First-principles data

Within LDA, O3-NaScO2 is found to have a calculated bandgap energy of 4.02 eV.